First-principles data

When VLaNO (P4/mmm) is calculated with PBEsol+DMFT, the computed band gap is 1.07 eV. We ran HSE on the rubidium potassium nitride RbKN6 (I422) and found that its computed band gap is 5.50 eV. When intermetallic YbCoIn2 (Cmcm) is calculated with HSEsol, the computed band gap is 0.00 eV. We ran HSE on intermetallic La2Ag2Cu (C2/m) and found that its computed band gap is 0.00 eV. When In2PbS5 (P1) (on the lattice of In2SnS5) is calculated with HSE, the computed band gap is 1.86 eV. When the indium scandium nitride InSc3N4 (R3m) (ε_biax = +3.6% in the (0001) plane) is calculated with GW (G₀W₀@r2SCAN), the computed band gap is 2.53 eV. We ran HSE on the rhodium germanide RhGe2 (Fm-3m) and found that its computed band gap is 0.00 eV. We ran HSE06+D3(BJ) on InSbTe3 (Cmc21) and found that its computed band gap is 0.44 eV. We ran PBEsol0 on Zn2Cd2SeTe3 (P-4m2) and found that its computed band gap is 2.19 eV. When the strontium osmium rhodium oxide Sr2OsRhO6 (R-3) is calculated with mBEEF (remark: doubtful: the gap is so narrow that the bands may be crossed or inverted), the computed band gap is 0.10 eV. When intermetallic Ta4IrRhCo2 (Amm2) is calculated with GGA-PBEsol, the computed band gap is 0.00 eV. We ran r²SCAN on eta-Mn3N2 (I4/mmm) (antiferromagnetic order between adjacent (110) planes) and found that its computed band gap is 0.00 eV. When the cadmium zinc sulfide CdZnS2 (Pna21) is calculated with HSE, the computed band gap is 2.68 eV. We ran LDA on intermetallic TiTaCo3Ir (R3m) and found that its computed band gap is 0.00 eV. When wurtzite-derived BeSiN2 (+1.5% biaxial strain in (001), no Poisson relaxation) is calculated with HSEsol, the computed band gap is 6.41 eV. When Au4Y4SiGe3 (Cm) (+2.4% biaxial strain in (010), no Poisson relaxation) is calculated with HISS, the computed band gap is 0.00 eV. When SnMgC2N4 (R-3m) is calculated with evGW0@r2SCAN, the computed band gap is 3.19 eV. When intermetallic TaVIr2 (P4/mmm) (P4/mmm configuration, 0% heteroatomic pairs) is calculated with r2SCAN+rVV10, the computed band gap is 0.00 eV. When Al7P2AsSb4 (R3m) is calculated with HSE, the computed band gap is 1.01 eV. We ran GW (G₀W₀@HSE06) on As2SSe2 (C2/m) (at 0.5 GPa) and found that its computed band gap is 1.32 eV. In experiments on As2SSe2 (amorphous) at ambient pressure, the optical gap is 1.94 eV. When the calcium bismuth titanium oxide CaBi2TiO6 (R3) (at 8 GPa) is calculated with GLLB-SC, the computed band gap is 4.74 eV. When the yttrium scandium indium antimonide Y2ScInSb4 (I-4m2) is calculated with HSE, the computed band gap is 0.00 eV. We ran GGA-PBEsol on Ga4Si3GeO14 (R-3m) and found that its computed band gap is 1.52 eV. We ran r²SCAN on the calcium cadmium selenide CaCd5Se6 (C2/m) (constrained to the CaMg5Se6 lattice) and found that its computed band gap is 0.74 eV.